Computed values

We ran ωB97M-V//ωB97X-D3(BJ) on the gas-phase fragmentation of precursor ion InCl(OH)<sub>2</sub>⁺ to product ion InCl(OH)⁺ and neutral OH (remark: not checked against measurements) and found that its dissociation energy (T = 0 K) is 0.97 eV. We ran HSE06 on r²SCAN geometries on an O atom (bonded to 1 Ga and 2 Zn; 3.48 Å from the defect) at interstitial H (charge -1; as a hydroxyl; nearest metals Zn at 2.4 Å, In at 2.5 Å, In at 2.5 Å, In at 2.6 Å and Ga at 2.9 Å) in a-InGaZnO<sub>4</sub> at a low density of 5.53 g/cm³ (remark: such values missed their lab check; a learned potential made the glass; it may ionize in a larger cell; metals trap two of the electrons, and in HSE06 such forms are almost never as stable as charge +1; the sign means little, as η is near 1) and found that its ¹⁷O quadrupolar coupling constant C_Q is 5.23 MHz. When the reaction O-H* + Mo(C6H6)2 → O-Mo(C6H6)(C6H6·H)* on methyl-functionalized amorphous SiO<sub>2</sub> (model of SiOCH) with 2.8 Si-CH<sub>3</sub>/nm² and 1.4 OH/nm² (surface cell area 1.45 nm², p = 10 Pa) is calculated with transition-state theory on r²SCAN+rVV10 (remark: this method missed its lab check on sticking probabilities; a lower path may exist; a structure isn't fully relaxed; one patch of a glass that a learned potential made; the product can fall back, so it assumes a further step that takes 1 s; the slab may have a lower form), the log10 of the net turnover frequency in s⁻¹ at 150 °C, neglecting competing reactions is -9.3, the log10 of the net turnover frequency in s⁻¹ at 250 °C, neglecting competing reactions is -10.1, the log10 of the net turnover frequency in s⁻¹ at 350 °C, neglecting competing reactions is -10.6 and the log10 of the net turnover frequency in s⁻¹ at 450 °C, neglecting competing reactions is -11.0. We ran B3LYP-D4/C-PCM on the second transition state in the aqueous cleavage of the Si-O bond of Si(OSiH3)(CH3)2-OSiH3 (a cluster model of a low-k organosilicate) by OH⁻ (3 further explicit waters, etchant at 1 mol/L, associative path; at this point: Si-O breaks) and found that its length of the Si–O bond to the leaving group is 2.271 Å and its abs(ν<sub>imag</sub>) is 137 cm⁻¹. We ran r²SCAN+rVV10 on a single Mo adatom on Cu(100) with 0.25 ML Zn substituted into the top layer (remark: the added element's arrangement is assumed) and found that its d<sub>min</sub>(adatom–Cu) at the saddle point of the lowest-energy hopping path is 2.49 Å, its Δz from the clean surface's topmost atom, at the saddle point of the hop with the lowest activation energy is 2.07 Å, its Bader charge at the transition state of the lowest-barrier hop is 0.31 e and its absolute Hirshfeld spin moment of the adatom at the saddle point of the easiest hop is 4.47 μB. When an adatom of Hf on free-standing monolayer h-BN is calculated with r²SCAN+rVV10, the charge state with the lowest formation energy at midgap E<sub>F</sub> is 0.00 e. When the reaction Si-N + H2 → Si-H + H-N of one molecule with one Si-N bond in amorphous Si<sub>36</sub>N<sub>22</sub>C<sub>28</sub>H<sub>54</sub> (SiCN:H, [H] = 39 at.%) (attack on Si (linked to 2 N, 2 C) with N leaving (linked to 1 H, 2 Si, at 121° and 123° to the breaking bond), for one representative linkage of 1.73 Å) is calculated with r²SCAN+rVV10 (remark: this method missed its lab check on reaction energies; the glass is a bond-switching model), the reaction energy ΔE referenced to the isolated molecule and the bare glass, negative if favorable is 1.17 eV. We ran RPBE//r²SCAN+rVV10 on (dimethylamino)trimethylsilane adsorbed on NH/TiN(111) (1 ML, adsorbed at the next-layer N sites) (surface cell area 0.93 nm²) (remark: not checked against measurements) and found that its energy of molecular adsorption, with negative values meaning bound is 0.38 eV. When a Ta atom (bonded to 5 Cl, and to 2 Si and 2 Ti of the surface) of intact adsorbed TaCl5 on bare, unpassivated (001) surface of the C54 polymorph of TiSi<sub>2</sub> (surface concentration Γ = 0.64 nm⁻²) is calculated with RPBE ΔSCF on r²SCAN+rVV10 geometries (remark: not checked against measurements; the thin slab distorts; the surface is metastable, as it has a lower form; at best metastable, as a reacted form is lower; less sure for a transition metal in a compound), the ΔBE(Ta 4f7/2) vs. Ta bonded to 5 Cl in gas-phase TaCl<sub>5</sub>, after adding the work function Φ of the adsorbate-free surface is -6.15 eV. When the aqueous conversion of [Ni(SO4)(OH)(H2O)4]⁻ (octahedral, triplet, ligand bound by 1 sulfuryl O) to [Ni(SO4)(OH)(H2O)3]⁻ (square pyramidal, triplet, ligand bound by 1 sulfuryl O) (balanced by liquid water; ligand, in any protonation state: sulfate) is calculated with PBE0-D3(BJ)/SMD//B3LYP-D4 with no outer waters (remark: not checked against measurements), the standard-state Gibbs free energy change (25 °C) is 3.4 kJ/mol. When Pca2₁ ZrO<sub>2</sub> with 3.12% Be on cation sites, compensated by vacancies on 1.56% of O sites (single-domain (111) epitaxial film at 0% in-plane biaxial strain, single Zr<sub>31</sub>BeO<sub>63</sub> SQS, 1 ∥ long axis, 3 ∥ polarization defined relative to the fluorite phase) is calculated with GGA-PBEsol (remark: not checked against measurements), the C<sub>44</sub> is 73 GPa, the C<sub>55</sub> is 61 GPa and the C<sub>66</sub> is 108 GPa. When the reaction HfCp(NMe2)3 → Hf(C5H5)(NMe2)2* + NMe2* (HfCp(NMe2)3 = (cyclopentadienyl)tris(dimethylamido)hafnium) at a full inhibitor layer of ethanol (bound by EtOH → C2H5O* + ½ H2; 6.7 per nm²), less one molecule per cell, on bare W(110) (1.48 nm² cell) is calculated with rev-vdW-DF2//r²SCAN+rVV10 (remark: not checked against measurements; a higher saddle may lie on the way; an unconfirmed saddle; its electronic state is in doubt; the reference layer relaxed to a lower form), the energy barrier with respect to the adsorbed state is 3.56 eV. We ran r²SCAN+rVV10 on RuCpEt(CO)2 adsorbed on Ru(0001), with a quarter layer of O in hcp hollows (2×2) (0.99 intact molecules per nm²) (remark: not checked against measurements; at best metastable, as a reacted form is lower in r2SCAN+rVV10) and found that its ΔE<sub>ads</sub> (negative means binding) is -2.76 eV. We ran DLPNO-CCSD(T)/CBS//B3LYP-D4 plus ωB97M-V/SMD solvation on the aqueous reaction H2O + SiH2(GeH3)2 → SiH(OH)(GeH3)2 + H2 (undissociated molecules at 1 mol/L in pure water, no explicit solvent) (remark: checked against only a few measurements) and found that its reaction free energy at 25 °C is -42.7 kJ/mol. We ran r²SCAN on polar Pca21 HfO<sub>2</sub> containing 6.25 Sr atoms per 100 cation sites and 3.12 compensating vacancies per 100 O sites (dopants successively filling adjacent cation sheets normal to [001]) (no applied stress or strain, modeled with a Hf<sub>30</sub>Sr<sub>2</sub>O<sub>62</sub> cell) (remark: not checked against measurements) and found that its Hill average of the bulk modulus, K<sub>H</sub> is 202 GPa and its G<sub>VRH</sub> is 99 GPa. We ran LAK on r²SCAN geometries on an O atom (bonded to 1 In, 1 Ga and 1 Zn; to 1 In, 1 Ga and 2 Zn without the defect; 2.82 Å from the defect) at an O vacancy (charge +2; the missing O was bonded to 2 In and 2 Zn; nearest metals Zn at 1.7 Å, In at 2.6 Å, Ga at 3.0 Å, Zn at 3.1 Å and Zn at 3.2 Å) in amorphous In-Ga-Zn oxide (In:Ga:Zn = 1:1:2) (remark: such values missed their lab check; a learned potential made the glass; includes a lasting rearrangement of the glass) and found that its ¹⁷O quadrupolar coupling constant C_Q is 2.99 MHz. We ran r²SCAN + Boltzmann transport with a constant mean free path on TaOsTe4 (Pmn21) (r2SCAN structure, axes a < b < c) (remark: this method missed its lab check; without dispersion, so weakly bound layers or chains may lie too far apart; so anisotropic that a polycrystal's value can lie far from the mean) and found that its ordinary R<sub>H</sub> at 295 K (H ∥ a, low-field limit, negative if electron-like) is 43.7 ×10⁻¹⁰ m³/C, its low-field Hall coefficient R<sub>0</sub> for H ∥ b at T = 295 K is 12.6 ×10⁻¹⁰ m³/C, its ordinary weak-field Hall coefficient at 295 K with the field along the c axis (negative for electron-like carriers) is 5.56 ×10⁻¹⁰ m³/C and its ordinary R<sub>H</sub> at 295 K (low-field limit, directional average, negative if electron-like) is 20.6 ×10⁻¹⁰ m³/C. When wurtzite-type GaN with boron substituted on 4.17% of the cation sites ((0001) film, -2% epitaxial strain, one Ga<sub>46</sub>B<sub>2</sub>N<sub>48</sub> SQS supercell) is calculated with LDA (remark: not checked against measurements), the electromechanical coupling factor kt² is 0.7 %. We ran PBE0-D3(BJ)//ωB97X-D3(BJ) on gaseous GeFBr3 (name: tribromofluorogermane) (remark: not checked against measurements) and found that its IE_ad is 10.48 eV, its E(neutral) − E(anion) with both at the neutral equilibrium geometry is 1.12 eV, its adiabatic EA is 2.27 eV and its vertical detachment energy of the anion is 3.45 eV. When an O atom (bonded to 1 In, 1 Ga and 1 Zn; 3.12 Å from the defect) at an O vacancy holding one H (charge +1; as H on metal; the missing O was bonded to 1 In, 1 Ga and 2 Zn; nearest metals Ga at 1.7 Å, Zn at 2.1 Å, Zn at 2.3 Å, In at 2.8 Å and Ga at 3.5 Å) in amorphous phase of In-Ga-Zn-O with 1:3:2 cation stoichiometry is calculated with r²SCAN (remark: not checked against measurements; a learned potential made the glass; without the cell's charged background, about 0.2 eV higher per unit of positive charge; with the core hole its sign may differ), the O 1s binding energy shift in the initial-state approximation, relative to the O mean in the pristine film is 0.31 eV and the initial-state contribution to the O 1s binding energy shift, referenced to the same atom with no defect present is 0.30 eV. We ran r²SCAN+rVV10 on a free-standing (100) film of 6 cation layers cut from brookite (Pbca) TiO2 (indexed on a 9.2 × 5.4 × 5.1 Å cell, with 1 H2O taken up on each face per 28 Å² cell) (remark: not checked against measurements) and found that its ⟨M–O⟩ bond length of 2-coordinated surface O atoms is 1.86 Å, its ⟨q<sub>Bader</sub>⟩ of surface O_2c is -1.12 e, its ⟨M–O⟩ bond length of 3-coordinated surface O atoms is 1.95 Å, its ⟨q<sub>Bader</sub>⟩ of surface O_3c is -1.17 e, its average metal–H<sub>2</sub>O bond length of surface μ_1-H<sub>2</sub>O is 2.12 Å and its mean net Bader charge of H<sub>2</sub>O attached to 1 cation at the surface is 0.04 e. When the gas-phase reaction SiMe3(hmds) → SiMe3 + hmds (hmds: bis(trimethylsilyl)amido) is calculated with a collision-limit estimate on PBE0-D3(BJ) (remark: not checked against measurements), the upper bound on log10(k∞/s⁻¹) at 200 °C is -25.9, the upper bound on log10(k∞/s⁻¹) at 300 °C is -17.6 and the upper bound on log10(k∞/s⁻¹) at 400 °C is -11.7. We ran rev-vdW-DF2 on the reaction Mo((CH3)3CN)2Cl* + AlH3Cl* → MoH((CH3)3CN)2Cl* + AlH2Cl* on Mo(110) (remark: this method puts whole depositions too far uphill; a bond is so stretched that an adsorbate may be little more than its pieces; a ligand is bound by another atom than usual) and found that its ΔE<sub>rxn</sub> (species adsorbed separately) is -0.89 eV. We ran r²SCAN+rVV10 on AlN(10-10) (initially clean) + 1.1 HCl(ads) per nm² (0.93 nm² supercell) and found that its mean QTAIM (Bader) atomic charge in the starting surface, surface Al subsequently bonded to 1 added Cl is 2.43 e, its mean Bader charge of surface Al bonded to 1 added Cl, after modification is 2.50 e, its average backbond length to N before the modification for surface Al bound to 1 of the added Cl (intact backbonds only) is 1.810 Å and its mean interatomic distance along intact Al–N back bonds in the modified surface, for surface Al binding 1 added Cl is 1.887 Å.